InGaZnO4 in the amorphous phase, O atom (bonded to 1 In, 1 Ga and 1 Zn; 3.77 Å from the defect) at interstitial H (charge -1; as H on metal; nearest metals Zn at 1.8 Å, In at 2.0 Å, Ga at 2.8 Å, Ga at 3.1 Å and In at 3.2 Å) | HSE06 on r2SCAN geometries (remark: such values missed their lab check; a learned potential made the glass; usually not the lowest form at this charge; the sign means little, as η is near 1) | electric quadrupole coupling constant C_Q of the O-17 nucleus: -3.63 MHz